Q: What does rev-vdW-DF2 on r2SCAN+rVV10 geometries give for one N2 molecule in amorphous Nb2O5 (at one cell's bottleneck, in a ring of 7 Nb and 7 O atoms, centred 2 Å from the nearest atom of the undisturbed glass, closest contact N to O 2.38 Å) (remark: not checked against measurements; a learned potential made the glass; bonds of the glass change; a lower path may be missing)?
A: The barrier to permeation (highest point of the easiest path through the glass, relative to the free gas) is 2.28 eV.

Q: What does r2SCAN+rVV10 give for one H2 molecule in amorphous LaAlO3 (at one cell's bottleneck, centred 1.73 Å from the nearest atom of the undisturbed glass, closest contact H to O 1.53 Å) (remark: not checked against measurements; a learned potential made the glass; bonds of the glass change; for the intact gas, which may also react with the glass; the gas reacts beyond the saddle)?
A: The barrier to permeation (highest point of the easiest path through the glass, relative to the free gas) is 1.32 eV, the barrier to diffusion (highest point of the easiest path through the glass, relative to the lowest site) is 1.24 eV and the zero-point correction to the barrier to permeation is 0.18 eV.

Q: What does PBE0-D3(BJ) on r2SCAN+rVV10 geometries give for one H2 molecule in non-crystalline GeSe₂ (at one cell's bottleneck, in a ring of 10 Ge and 10 Se atoms, centred 2.5 Å from the nearest atom of the undisturbed glass, closest contact H to Se 2.54 Å) (remark: not checked against measurements; a learned potential made the glass)?
A: The barrier to permeation (highest point of the easiest path through the glass, relative to the free gas) is 0.12 eV and the barrier to diffusion (highest point of the easiest path through the glass, relative to the lowest site) is 0.27 eV.

Task: estimate the rev-vdW-DF2 on r2SCAN+rVV10 geometries result for one Ne atom in non-crystalline TiSi₂O₆ (remark: not checked against measurements; a learned potential made the glass).
Answer: barrier to permeation (highest point of the easiest path through the glass, relative to the free gas, median over 5 cells) 0.53 eV

Task: estimate the PBE0-D3(BJ) on r2SCAN+rVV10 geometries result for one Kr atom in non-crystalline ZrSiO₄ (at one cell's bottleneck, in a ring of 2 Zr, 4 Si and 6 O atoms, centred 1.66 Å from the nearest atom of the undisturbed glass, closest contact Kr to O 2.57 Å) (remark: not checked against measurements; a learned potential made the glass; bonds of the glass change).
Answer: barrier to permeation (highest point of the easiest path through the glass, relative to the free gas) 4.45 eV and barrier to diffusion (highest point of the easiest path through the glass, relative to the lowest site) 3.67 eV

Q: What does PBE0-D3(BJ) on r2SCAN+rVV10 geometries give for one CO2 molecule in non-crystalline As₂Se₃ (at one cell's bottleneck, centred 2.23 Å from the nearest atom of the undisturbed glass, closest contact C to As 2.92 Å) (remark: not checked against measurements; a learned potential made the glass; a lower path may be missing)?
A: The barrier to permeation (highest point of the easiest path through the glass, relative to the free gas) is 0.82 eV and the barrier to diffusion (highest point of the easiest path through the glass, relative to the lowest site) is 1.03 eV.

Q: What does rev-vdW-DF2 on r2SCAN+rVV10 geometries give for one H2O molecule in non-crystalline Y₂Si₂O₇ (remark: not checked against measurements; a learned potential made the glass; for the intact gas, which may also react with the glass; in some cells the gas reacts beyond the saddle, or a lower path may be missing, or what the saddle joins is unconfirmed, or the barrier is only a lower bound for its path, or one of the path's saddles is unconfirmed, so the barrier may be too low, or the top is approximate, as no saddle converged)?
A: The barrier to permeation (highest point of the easiest path through the glass, relative to the free gas, median over 5 cells) is 1.36 eV and the barrier to diffusion (highest point of the easiest path through the glass, relative to the lowest site, median over 5 cells) is 2.31 eV.

Task: estimate the r2SCAN+rVV10 result for one HCl molecule in SiO₂ (amorphous, ordinary density, from bond switching) (at one cell's bottleneck, in a ring of 9 Si and 9 O atoms, centred 1.92 Å from the nearest atom of the undisturbed glass, closest contact H to O 2.20 Å) (remark: not checked against measurements; the glass is a bond-switching model).
Answer: barrier to permeation (highest point of the easiest path through the glass, relative to the free gas) 1.32 eV, barrier to diffusion (highest point of the easiest path through the glass, relative to the lowest site) 1.77 eV and zero-point correction to the barrier to permeation 0.07 eV

Q: What does r2SCAN on r2SCAN+rVV10 geometries give for one triplet O2 molecule in non-crystalline MgAl₂O₄ (remark: not checked against measurements; a learned potential made the glass; the search can miss sites where the gas takes an electron or reacts; for the intact gas, which may also react with the glass; in some cells the gas is partly an ion, which semilocal DFT favours, or some of the gas's spin passes to the glass, or one of the path's saddles is unconfirmed, so the barrier may be too low, or a lower path may be missing, or what the saddle joins is unconfirmed, or another electronic state may be lower, or the top is approximate, as no saddle converged, or the gas reacts beyond the saddle, or the barrier is only a lower bound for its path)?
A: The barrier to permeation (highest point of the easiest path through the glass, relative to the free gas, median over 5 cells) is 3.48 eV and the barrier to diffusion (highest point of the easiest path through the glass, relative to the lowest site, median over 5 cells) is 2.73 eV.

Task: estimate the r2SCAN on r2SCAN+rVV10 geometries result for one triplet O2 molecule in non-crystalline MgSiO₃ (at one cell's bottleneck, in a ring of 1 Mg, 4 Si and 5 O atoms, centred 1.8 Å from the nearest atom of the undisturbed glass, closest contact O to Mg 2.14 Å) (remark: not checked against measurements; a learned potential made the glass; the search can miss sites where the gas takes an electron or reacts; a lower path may be missing).
Answer: barrier to permeation (highest point of the easiest path through the glass, relative to the free gas) 3.08 eV and barrier to diffusion (highest point of the easiest path through the glass, relative to the lowest site) 2.89 eV